Calculated properties

Task: estimate the SevenNet-l3i5 (machine-learned potential) result for MgAg2SnTeSe3 (Cm).
Answer: isotropic shear modulus μ (Hill approximation) 11.84 GPa, E_Hill 32.42 GPa, highest Gamma-point phonon wavenumber of the calculated cell 252.0 cm^-1, ΔH_mix relative to MgAg2SnTe4 (I-42m) and MgAg2SnSe4 (I-42m) 7.067 meV/atom, Poisson's ratio (Voigt–Reuss–Hill average) 0.369 and longitudinal wave speed cL in a polycrystal 3.369 km s⁻¹

Task: estimate the hybrid DFT (HSE06) result for intermetallic Nb2Ir2In (100) (P4/mbm) (film thickness 7.7 Å).
Answer: DOS within ~0.2 eV of EF 0.653 states/eV per atom

Q: What does SevenNet-0 (machine-learned potential) give for Ca6O5F (C2/m)?
A: The lowest zone-center optical phonon frequency (negative if imaginary) is 145.1 cm^-1.

Q: What does PET-OMat-S (machine-learned potential) give for intermetallic NbWMn4 (P-3m1)?
A: The C44 is 70.90 GPa, the Poisson's ratio (Voigt–Reuss–Hill average) is 0.351, the longitudinal wave speed cL in a polycrystal is 5.507 km s⁻¹, the shear sound speed (polycrystalline) is 2.635 km s⁻¹ and the Debye temperature ΘD from the average sound velocity is 377.3 K.

Task: estimate the DFT (r2SCAN) result for Ta substituting for Y (20-fold site) in YCuAl2 (C2/m) (1 in 9).
Answer: substitutional energy 2.84 eV

Q: What does DFT (r2SCAN) give for intermetallic RuRh3Co2 (11-20) (P3m1) (film thickness 6.6 Å)?
A: The E_vac − EF is 4.44 eV.

Task: estimate the PET-OMAD-S (machine-learned potential) result for intermetallic Ga3Bi (P63/mmc).
Answer: ΔEf 0.08 eV atom⁻¹

Task: estimate the DFT (PBEsol) result for BaYSb (I4/mmm).
Answer: volume 34.4 Å^3/atom